| Formula | Space group | Method | Remark | Result |
|---|---|---|---|---|
| InGaSeTe | R3m | r2SCAN meta-GGA | doubtful: it includes the strain energy of another functional's geometry | formation energy -0.55 eV/atom |
| TiMoS2Se2 | P-6m2 | DFT-LDA | - | near-Fermi-level density of states (DOS, window half-width ≈ 0.4 eV) 0.398 states/eV per atom |
| ordered Zn0.5Cd0.5O | P4/mmm | PET-OMAD-S (machine-learned potential) | - | cell volume per atom 11.5 Å³/atom |
| cristobalite-like boron arsenate | - | PBE0@PBE | - | computed band gap 7.25 eV |